Computed values

Formula; Space group; System; Theory; Result
WC-type molybdenum monocarbide(10-10) surface; -; -; BEEF-vdW, on RPBE's structures; "O adsorption energy (BEEF-vdW) -1.21 eV; N adsorption energy (BEEF-vdW) -1.10 eV; difference in adsorption energies ΔE_ads(N) − ΔE_ads(O) at the BEEF-vdW level 0.11 eV"
TaTi4N4(001) surface; I4/m; -; BEEF-vdW, on RPBE's structures; O adsorption energy (BEEF-vdW) -2.19 eV
half-Heusler PtLuSb(110) surface; -; -; BEEF-vdW, on RPBE's structures; "O adsorption energy (BEEF-vdW) -1.16 eV; adsorption energy ΔE_ads of OOH calculated with the BEEF-vdW functional 1.72 eV; oxygen adsorption energy minus OOH adsorption energy calculated with the BEEF-vdW functional -2.88 eV"
padmaite (PdBiSe); -; (100) facet; BEEF-vdW, on RPBE's structures; "O adsorption energy (BEEF-vdW) 1.54 eV; adsorption energy ΔE_ads of CO calculated with the BEEF-vdW functional -0.50 eV; oxygen adsorption energy minus CO adsorption energy calculated with the BEEF-vdW functional 2.04 eV"
Ti4C3N; R-3m; (01-18) surface; BEEF-vdW, on RPBE's structures; O adsorption energy (BEEF-vdW) -0.09 eV
L21 InAg2Pr(110) surface; -; -; BEEF-vdW, on RPBE's structures; "O adsorption energy (BEEF-vdW) -2.06 eV; adsorption energy ΔE_ads of OOH calculated with the BEEF-vdW functional 1.95 eV; oxygen adsorption energy minus OOH adsorption energy calculated with the BEEF-vdW functional -4.01 eV"
Co21Ti2B6(111) surface; Fm-3m; -; BEEF-vdW, on RPBE's structures; O adsorption energy (BEEF-vdW) -0.98 eV
Fe5Si3; P63/mcm; (0001) surface; BEEF-vdW, on RPBE's structures; O adsorption energy (BEEF-vdW) -0.62 eV
1T-platinum diselenide(0001) surface; P-3m1; -; BEEF-vdW, on RPBE's structures; "O adsorption energy (BEEF-vdW) 2.30 eV; adsorption energy ΔE_ads of OOH calculated with the BEEF-vdW functional 4.84 eV; oxygen adsorption energy minus OOH adsorption energy calculated with the BEEF-vdW functional -2.55 eV"